Relaxed structures from a DFT study of Fe on Ga's site at the As core of the perfect 60° dislocation in GaAs (F-43m)

They can include metastable forms and reference structures, such as a clean host or a free molecule. Learned potentials proposed many of the starting structures, and made any amorphous part.

The defect in the dipole's cell (As288FeGa287, charge -1, net moment 4 μB), relaxed in r2SCAN:
576
Lattice="18.9511 -19.7375 -0.8986 22.6495 19.7375 0.508 0 0 16.0337" pbc="T T T"
As 24.821 -0.431 -0.226
As 23.013 -3.707 0.015
Ga 18.327 -2.879 -0.001
Ga 25.318 -2.868 0.017
Ga 23.181 -6.171 0.144
As 16.092 -3.754 0.084
As 20.664 -16.864 0.204
Ga 23.054 -16.04 0.188
As 23.201 -13.566 0.234
As 25.61 -10.27 0.236
Ga 20.933 -9.455 0.224
As 20.875 -6.993 0.165
As 27.958 -6.914 0.21
Ga 16.266 -6.192 0.224
As 30.335 -3.43 0.191
Ga 16.133 -16.036 0.266
As 16.283 -13.581 0.326
Ga 25.563 -12.763 0.255
Ga 18.589 -12.743 0.264
As 18.628 -10.287 0.267
Ga 27.955 -9.434 0.275
Ga 30.299 -5.987 0.274
Ga 14.071 -9.476 0.386
As 14.009 -7.055 0.389
Ga 11.649 -3.026 0.436
As 11.153 -0.661 0.429
As 11.788 -10.289 0.509
Ga 32.876 -2.735 0.495
Ga 9.473 -6.362 0.62
As 7.162 -7.048 0.723
As 9.467 -3.982 0.738
As 40.438 -0.438 0.658
As 33.503 -0.315 0.736
Ga 35.917 0.446 0.692
As 36.468 2.868 0.836
Ga 5.175 -2.852 0.871
Ga 1.22 0.436 1.03
Ga 32.142 3.971 1.007
Ga 34.449 7.044 0.96
As 5.713 -0.438 1.06
Ga 8.147 0.321 1.085
As 8.827 2.747 1.149
As 29.905 3.112 1.143
As 32.135 6.359 1.059
Ga 27.562 7.077 1.24
Ga 29.815 10.284 1.163
Ga 11.35 3.442 1.266
As 11.317 6.003 1.252
Ga 13.648 6.922 1.327
As 13.657 9.448 1.277
As 27.523 9.496 1.257
Ga 16 10.273 1.349
Ga 25.333 13.592 1.338
Ga 25.443 3.745 1.413
As 18.404 6.153 1.408
As 25.314 6.19 1.353
Ga 20.709 6.983 1.404
As 20.669 9.445 1.376
Ga 22.973 10.283 1.351
As 23.028 12.739 1.379
As 16.063 12.762 1.355
Ga 18.424 13.558 1.396
As 25.505 16.041 1.417
As 14.453 -0.546 1.543
As 16.249 2.832 1.463
As 23.208 2.862 1.505
Ga 18.548 3.686 1.493
As 18.622 16.022 1.457
Ga 20.999 16.864 1.462
Ga 16.675 0.382 1.675
Ga 23.615 0.422 1.734
As 21.36 -0.44 1.751
As 28.273 -0.354 1.776
As 19.516 -3.717 2.026
Ga 21.79 -2.881 1.989
As 26.602 -3.653 2.067
Ga 14.933 -2.927 2.077
Ga 28.947 -2.767 2.124
Ga 30.27 0.906 2.067
Ga 19.553 -16.027 2.216
Ga 22.051 -12.741 2.239
As 22.097 -10.272 2.231
Ga 24.426 -9.452 2.229
As 17.421 -7.014 2.228
As 24.388 -6.974 2.166
Ga 19.699 -6.172 2.161
Ga 26.715 -6.133 2.19
As 17.211 -16.884 2.256
As 19.718 -13.567 2.262
Ga 15.188 -12.729 2.345
As 29.119 -10.316 2.297
Ga 17.488 -9.46 2.277
As 31.475 -6.883 2.309
As 15.203 -10.294 2.375
Ga 12.875 -6.269 2.419
As 12.756 -3.861 2.414
Ga 10.642 -9.52 2.537
Ga 33.852 -6.12 2.454
As 34.013 -3.635 2.505
As 10.616 -7.124 2.594
Ga 36.452 -2.861 2.567
As 36.974 -0.431 2.683
Ga 39.361 0.42 2.67
Ga 6.077 -6.203 2.752
Ga 8.467 -3.092 2.788
Ga 32.573 0.732 2.785
As 6.162 -3.774 2.852
Ga 35.47 3.788 2.86
As 35.546 6.209 2.941
As 2.272 -0.417 3.041
As 33.176 3.087 2.979
As 9.061 -0.728 3.111
Ga 4.655 0.434 3.06
As 5.215 2.862 3.105
Ga 7.664 3.621 3.142
Ga 30.999 7.117 3.087
As 30.967 9.517 3.144
Ga 28.761 3.906 3.164
As 7.764 6.115 3.168
As 28.72 6.312 3.226
Ga 10.143 6.889 3.235
As 12.666 2.7 3.308
As 24.113 9.458 3.347
Ga 12.487 10.321 3.26
Ga 26.395 10.309 3.277
As 26.427 12.743 3.326
Ga 13.144 0.226 3.421
As 26.597 2.916 3.423
Ga 14.983 3.631 3.424
As 14.877 6.12 3.356
As 21.882 6.161 3.413
Ga 17.202 6.965 3.399
Ga 24.16 7.009 3.361
As 17.178 9.444 3.362
Ga 19.507 10.264 3.38
As 19.57 12.73 3.398
Ga 21.9 13.565 3.393
Ga 24.434 16.889 3.435
As 19.764 2.858 3.522
Ga 22.036 3.705 3.494
As 22.096 16.022 3.458
As 17.903 -0.447 3.726
Ga 20.158 0.411 3.717
Ga 27.04 0.5 3.727
As 24.82 -0.431 3.783
As 23.012 -3.707 4.024
Ga 18.336 -2.881 4.012
Ga 25.317 -2.867 4.026
As 16.102 -3.756 4.099
As 20.654 -16.862 4.217
Ga 23.038 -16.03 4.215
As 23.196 -13.561 4.247
As 25.609 -10.274 4.244
Ga 20.932 -9.456 4.234
As 20.874 -6.994 4.175
As 27.957 -6.917 4.218
Ga 16.27 -6.195 4.235
Ga 23.18 -6.171 4.154
As 30.335 -3.431 4.199
Ga 16.134 -16.036 4.275
As 16.282 -13.581 4.336
Ga 25.561 -12.767 4.267
Ga 18.589 -12.743 4.275
As 18.627 -10.286 4.277
Ga 27.955 -9.439 4.282
Ga 30.298 -5.989 4.282
Ga 14.075 -9.482 4.398
As 14.016 -7.062 4.405
Ga 11.648 -3.022 4.435
As 11.147 -0.647 4.414
As 11.791 -10.294 4.515
Ga 32.876 -2.736 4.503
Ga 9.477 -6.373 4.626
As 7.163 -7.051 4.731
As 9.473 -3.993 4.748
As 40.425 -0.437 4.669
As 33.505 -0.316 4.744
Ga 35.919 0.446 4.7
As 36.469 2.869 4.845
Ga 5.172 -2.858 4.881
Ga 1.199 0.44 5.05
Ga 32.141 3.97 5.015
Ga 34.45 7.04 4.967
As 5.704 -0.44 5.073
Ga 8.131 0.325 5.079
As 32.135 6.358 5.067
As 8.824 2.741 5.155
As 29.905 3.111 5.15
Ga 27.563 7.076 5.248
Ga 29.816 10.281 5.171
Ga 11.357 3.441 5.277
As 11.315 5.999 5.261
Ga 13.649 6.92 5.336
As 13.656 9.445 5.285
As 27.524 9.495 5.265
Ga 25.332 13.59 5.347
Ga 25.443 3.745 5.421
As 18.403 6.152 5.417
As 25.314 6.189 5.361
Ga 20.708 6.983 5.412
As 20.668 9.444 5.385
Ga 15.999 10.271 5.357
Ga 22.973 10.282 5.359
As 23.027 12.738 5.388
As 16.061 12.761 5.363
Ga 18.422 13.557 5.405
As 25.502 16.04 5.425
As 16.25 2.833 5.473
As 23.209 2.861 5.513
Ga 18.55 3.685 5.501
As 18.619 16.021 5.465
Ga 20.995 16.864 5.472
As 14.448 -0.547 5.554
Ga 16.673 0.383 5.681
Ga 23.616 0.423 5.745
As 21.362 -0.44 5.764
As 28.273 -0.354 5.784
As 19.518 -3.717 6.04
Ga 21.792 -2.881 6
As 26.602 -3.654 6.074
Ga 14.932 -2.929 6.085
Ga 28.946 -2.768 6.131
Ga 30.27 0.905 6.075
Ga 19.552 -16.027 6.234
As 22.097 -10.272 6.241
Ga 24.427 -9.454 6.239
As 17.421 -7.013 6.242
As 24.389 -6.976 6.174
Ga 19.699 -6.172 6.172
Ga 26.715 -6.134 6.197
As 17.21 -16.884 6.268
As 19.718 -13.567 6.273
Ga 22.051 -12.74 6.255
As 29.119 -10.318 6.305
Ga 17.487 -9.459 6.288
As 31.475 -6.884 6.317
Ga 15.188 -12.729 6.356
As 15.202 -10.294 6.389
Ga 12.873 -6.263 6.426
As 12.751 -3.851 6.421
Ga 10.645 -9.53 6.542
Ga 33.852 -6.121 6.463
As 34.013 -3.635 6.514
As 10.62 -7.136 6.597
Ga 36.451 -2.862 6.577
As 36.972 -0.432 6.694
Ga 39.357 0.421 6.685
Ga 6.075 -6.209 6.759
Ga 8.46 -3.102 6.791
Ga 32.573 0.732 6.792
As 6.156 -3.78 6.86
Ga 35.469 3.79 6.87
As 2.264 -0.417 7.048
As 33.176 3.087 6.988
As 35.545 6.212 6.952
As 9.044 -0.736 7.092
Ga 4.645 0.43 7.079
As 5.213 2.858 7.117
Ga 30.999 7.115 7.095
Ga 7.664 3.612 7.162
Ga 28.761 3.904 7.173
As 7.764 6.109 7.177
As 28.72 6.311 7.234
Ga 10.142 6.886 7.248
As 30.967 9.514 7.152
As 12.666 2.7 7.321
Ga 12.486 10.319 7.268
Ga 26.394 10.306 7.285
As 26.425 12.74 7.334
Ga 13.14 0.223 7.434
As 26.597 2.915 7.431
Ga 14.982 3.632 7.434
As 14.876 6.121 7.365
As 21.881 6.16 7.421
Ga 17.202 6.965 7.407
Ga 24.16 7.008 7.369
As 17.177 9.444 7.371
As 24.112 9.456 7.355
Ga 19.506 10.264 7.389
As 19.569 12.729 7.406
Ga 21.899 13.564 7.401
Ga 24.431 16.888 7.445
As 19.763 2.858 7.531
Ga 22.035 3.704 7.502
As 22.094 16.021 7.465
As 17.892 -0.445 7.737
Ga 20.152 0.411 7.726
Ga 27.042 0.5 7.736
As 24.822 -0.431 7.792
As 23.014 -3.708 8.034
Ga 18.33 -2.879 8.022
Ga 25.319 -2.868 8.035
As 16.093 -3.75 8.114
As 20.661 -16.865 8.229
Ga 23.051 -16.04 8.24
Ga 20.933 -9.455 8.243
As 20.875 -6.993 8.184
As 27.958 -6.916 8.225
Ga 16.265 -6.19 8.246
Ga 23.181 -6.171 8.162
As 30.335 -3.431 8.207
Ga 16.133 -16.037 8.286
As 16.283 -13.582 8.345
As 23.201 -13.567 8.258
Ga 25.565 -12.773 8.281
Ga 18.589 -12.743 8.285
As 18.628 -10.287 8.287
As 25.611 -10.277 8.252
Ga 27.955 -9.437 8.29
Ga 30.299 -5.988 8.29
Ga 14.07 -9.473 8.408
As 14.008 -7.05 8.419
Ga 11.638 -3.012 8.445
As 11.127 -0.638 8.405
As 11.787 -10.288 8.53
Ga 32.876 -2.736 8.511
Ga 9.479 -6.389 8.625
As 7.161 -7.056 8.738
As 9.476 -4.015 8.738
As 40.43 -0.438 8.679
Ga 35.917 0.446 8.71
As 33.503 -0.315 8.753
Ga 5.168 -2.862 8.892
As 36.467 2.869 8.854
Ga 32.142 3.972 9.024
Ga 34.449 7.045 8.978
As 5.692 -0.448 9.078
Ga 8.123 0.304 9.075
Ga 1.207 0.437 9.067
As 32.135 6.36 9.077
As 8.826 2.725 9.167
As 29.905 3.112 9.16
Ga 29.815 10.278 9.178
Ga 11.349 3.439 9.288
As 11.315 6 9.272
Ga 13.647 6.921 9.346
Ga 27.562 7.074 9.256
As 13.656 9.446 9.293
As 27.522 9.492 9.273
Ga 25.443 3.743 9.43
As 18.403 6.152 9.425
As 25.313 6.188 9.37
Ga 20.708 6.982 9.42
As 20.667 9.443 9.393
Ga 16 10.272 9.366
Ga 22.972 10.281 9.367
As 23.025 12.736 9.396
As 16.062 12.761 9.371
Ga 18.423 13.557 9.414
Ga 25.33 13.588 9.355
As 25.498 16.037 9.433
As 16.247 2.836 9.483
As 23.208 2.861 9.522
Ga 18.548 3.685 9.51
As 18.62 16.021 9.474
Ga 20.997 16.864 9.482
As 14.424 -0.535 9.578
Ga 16.657 0.386 9.691
As 21.36 -0.44 9.771
As 28.274 -0.354 9.793
Ga 23.615 0.422 9.752
As 19.517 -3.717 10.047
Ga 21.791 -2.881 10.007
As 26.603 -3.653 10.083
Ga 14.916 -2.918 10.098
Ga 28.948 -2.768 10.14
Ga 30.27 0.907 10.085
Ga 19.553 -16.029 10.242
As 22.099 -10.272 10.249
Ga 24.428 -9.454 10.246
As 17.42 -7.013 10.248
As 24.39 -6.976 10.182
Ga 19.698 -6.171 10.18
Ga 26.716 -6.134 10.206
As 17.21 -16.885 10.276
As 19.72 -13.568 10.281
Ga 22.053 -12.74 10.262
As 29.121 -10.311 10.312
Ga 17.487 -9.459 10.295
As 31.476 -6.881 10.325
Ga 15.187 -12.728 10.364
As 15.202 -10.294 10.394
Ga 12.862 -6.244 10.439
As 12.73 -3.829 10.443
Ga 33.853 -6.118 10.471
As 34.014 -3.633 10.522
Ga 10.641 -9.515 10.558
As 10.61 -7.118 10.618
Ga 36.452 -2.861 10.586
As 36.973 -0.431 10.702
Ga 39.36 0.42 10.694
Ga 6.067 -6.213 10.766
Ga 8.453 -3.133 10.77
Ga 32.573 0.733 10.802
As 6.145 -3.793 10.869
Ga 35.469 3.79 10.878
As 33.176 3.088 10.996
As 35.545 6.211 10.96
As 8.933 -0.781 11.087
As 2.282 -0.422 11.058
Ga 4.681 0.403 11.123
As 5.237 2.843 11.132
Ga 30.999 7.119 11.104
Ga 7.699 3.594 11.201
Ga 28.761 3.906 11.182
As 7.773 6.102 11.187
As 28.72 6.313 11.243
As 30.966 9.519 11.162
As 12.654 2.722 11.342
Ga 10.144 6.895 11.258
Ga 12.488 10.324 11.276
Ga 26.391 10.302 11.293
As 26.42 12.733 11.341
Ga 13.077 0.242 11.446
As 26.598 2.916 11.44
Ga 14.974 3.635 11.441
As 14.877 6.126 11.374
As 21.88 6.159 11.43
Ga 17.202 6.966 11.415
Ga 24.158 7.006 11.378
As 17.179 9.446 11.379
As 24.109 9.453 11.364
Ga 19.507 10.264 11.397
As 19.571 12.73 11.415
Ga 21.901 13.565 11.411
As 19.761 2.858 11.54
Ga 22.034 3.703 11.511
As 22.097 16.021 11.475
Ga 24.435 16.889 11.457
As 17.891 -0.446 11.74
Ga 20.15 0.41 11.733
Ga 27.041 0.5 11.744
As 24.821 -0.431 11.8
As 23.014 -3.708 12.041
Ga 18.328 -2.879 12.027
Ga 25.319 -2.868 12.043
As 16.092 -3.751 12.115
As 20.664 -16.867 12.234
Ga 23.055 -16.039 12.232
As 20.875 -6.993 12.191
As 27.959 -6.915 12.234
Ga 23.181 -6.171 12.17
As 30.336 -3.43 12.216
Ga 16.133 -16.037 12.293
As 23.203 -13.566 12.263
Ga 25.569 -12.77 12.282
Ga 18.589 -12.743 12.292
As 18.628 -10.287 12.294
As 25.612 -10.274 12.259
Ga 20.933 -9.455 12.25
Ga 27.956 -9.436 12.298
Ga 16.265 -6.191 12.252
Ga 30.299 -5.987 12.299
As 16.283 -13.582 12.352
Ga 14.07 -9.475 12.413
As 14.008 -7.053 12.419
As 11.019 -0.613 12.38
As 11.787 -10.288 12.537
Ga 11.595 -2.98 12.463
Ga 32.876 -2.735 12.52
As 7.157 -7.049 12.749
Ga 9.468 -6.357 12.65
As 40.434 -0.438 12.687
Ga 35.918 0.446 12.718
As 9.438 -3.978 12.774
As 33.504 -0.315 12.762
Ga 5.169 -2.827 12.896
As 36.468 2.869 12.862
Ga 32.141 3.972 13.032
Ga 34.449 7.045 12.986
As 5.835 -0.469 13.063
Fe 8.279 0.307 13.116
Ga 1.214 0.433 13.069
As 32.134 6.36 13.085
As 8.887 2.711 13.188
As 29.905 3.112 13.168
Ga 29.814 10.284 13.189
Ga 11.317 3.487 13.294
As 11.333 6.033 13.281
Ga 27.562 7.077 13.265
As 13.663 9.46 13.302
As 27.522 9.495 13.282
Ga 25.443 3.744 13.438
As 18.402 6.152 13.434
As 25.313 6.189 13.378
Ga 13.656 6.94 13.354
Ga 20.707 6.982 13.429
As 20.668 9.443 13.402
Ga 16.004 10.28 13.375
Ga 22.972 10.281 13.376
As 23.028 12.736 13.405
As 16.065 12.767 13.38
Ga 18.425 13.561 13.422
Ga 25.333 13.59 13.363
As 25.509 16.035 13.44
As 16.243 2.835 13.489
As 23.208 2.861 13.53
Ga 18.545 3.684 13.518
As 18.622 16.024 13.483
Ga 20.999 16.865 13.49
As 14.418 -0.541 13.561
Ga 16.649 0.384 13.689
As 21.36 -0.44 13.777
As 28.273 -0.354 13.802
Ga 23.615 0.422 13.76
Ga 21.79 -2.881 14.014
As 19.516 -3.717 14.053
As 26.603 -3.653 14.091
Ga 14.915 -2.922 14.097
Ga 28.947 -2.767 14.149
Ga 30.27 0.907 14.092
Ga 19.553 -16.028 14.243
As 24.39 -6.976 14.19
Ga 19.698 -6.171 14.187
Ga 26.716 -6.134 14.214
As 17.211 -16.884 14.283
As 19.72 -13.568 14.287
Ga 22.053 -12.74 14.265
As 22.099 -10.271 14.256
As 29.122 -10.306 14.324
Ga 17.487 -9.46 14.302
Ga 24.428 -9.453 14.253
As 17.421 -7.014 14.254
As 31.476 -6.879 14.335
Ga 15.187 -12.728 14.37
As 15.202 -10.294 14.4
Ga 12.863 -6.253 14.438
As 12.732 -3.841 14.426
Ga 33.854 -6.118 14.48
As 34.014 -3.633 14.531
Ga 10.64 -9.518 14.563
As 10.61 -7.121 14.622
Ga 36.453 -2.86 14.594
As 36.974 -0.431 14.71
Ga 39.36 0.42 14.7
Ga 6.079 -6.191 14.778
Ga 8.458 -3.035 14.826
Ga 32.573 0.733 14.809
As 6.161 -3.763 14.874
Ga 35.469 3.79 14.886
Ga 4.712 0.407 15.034
As 33.176 3.087 15.004
As 35.545 6.212 14.968
As 9.092 -0.675 15.147
As 2.301 -0.421 15.059
As 5.245 2.848 15.122
Ga 7.703 3.624 15.138
Ga 30.998 7.118 15.113
Ga 28.761 3.906 15.19
As 7.771 6.121 15.197
As 30.966 9.518 15.17
As 12.655 2.71 15.326
As 28.719 6.312 15.252
Ga 10.145 6.902 15.261
Ga 12.489 10.327 15.286
Ga 26.396 10.312 15.303
As 26.597 2.916 15.448
As 14.877 6.123 15.381
As 21.881 6.161 15.438
Ga 17.201 6.966 15.425
Ga 24.16 7.01 15.387
As 17.179 9.445 15.387
As 24.114 9.458 15.372
Ga 19.507 10.265 15.406
As 19.572 12.73 15.423
As 26.43 12.746 15.351
Ga 21.902 13.566 15.418
Ga 13.125 0.232 15.452
As 19.761 2.858 15.547
Ga 14.971 3.631 15.451
Ga 22.034 3.704 15.519
As 22.101 16.022 15.483
Ga 24.441 16.891 15.456
As 17.889 -0.446 15.743
Ga 20.149 0.41 15.738
Ga 27.041 0.5 15.753
